Computed values

According to DD-RSH-CAM, interstitial Sb in Sb2S3 (space group C2/m) has a (3+/1+) defect level above the top of the valence band of 1.05 eV and a (3+/1+) defect level below the bottom of the conduction band of 0.70 eV.
According to r2SCAN with HSE06 band edges, H(O) in ZnInGaO4 (space group No. 160) (3a (0, 0, 0.36)) (remark: further charges may be stable) has a (1+/0) defect level above the top of the valence band of 2.98 eV.
According to DFT-HSE06, O on As's site in CuGa2AsS2 (space group I-4m2) has a (1+/1-) defect level above the top of the valence band of 0.52 eV and a (1+/1-) defect level below the bottom of the conduction band of 0.64 eV.
At the DFT-HSE06 level, H(i) in CuGa3As2Te2 (space group No. 115) shows a (1+/1-) defect level above the top of the valence band of 0.45 eV and a (1+/1-) defect level below the bottom of the conduction band of 0.48 eV.
At the DFT-r2SCAN level, Ba(Hf)–C(O) in baddeleyite-type HfO2 (remark: Ba_Hf–C_O(-1) is lower with its parts further apart) shows a (1+/1-) defect level above the top of the valence band of 2.56 eV.
At the DFT-r2SCAN level, La(Zr)–La(Zr) in zircon (ZrSiO4) shows a (0/2-) defect level above the top of the valence band of 0.29 eV.
At the DD-RSH-CAM level, Ta(Ge) in zincblende GeSi (space group No. 216) shows a (1+/0) defect level above the top of the valence band of 0.16 eV, a (1+/0) defect level below the bottom of the conduction band of 0.85 eV, a (0/1-) defect level above the top of the valence band of 0.52 eV and a (0/1-) defect level below the bottom of the conduction band of 0.49 eV.
According to DFT-HSE06, Se(In) in α-CuInSe2 has a (1+/0) defect level above the top of the valence band of 0.25 eV, a (1+/0) defect level below the bottom of the conduction band of 0.60 eV, a (0/1-) defect level above the top of the valence band of 0.49 eV and a (0/1-) defect level below the bottom of the conduction band of 0.37 eV.